Calculations on Al4SnSiS2 (I-4) with PBEsol (remark: doubtful) yield a static dielectric constant of 15.
With r2SCAN, we obtain for BeZn3Te4 (P-43m, #215) (+3% biaxial strain parallel to (001)) a static dielectric constant of 10.
Experiment gives CaGe2O5 (phase not stated) a static permittivity of 10.9 (ceramic, at 10 GHz). Calculations on titanite-type CaGe2O5 (C2/c, #15) with r2SCAN yield a static dielectric constant of 11.
With r2SCAN, we obtain for GeS2 (Fdd2, #43) a static dielectric constant of 6.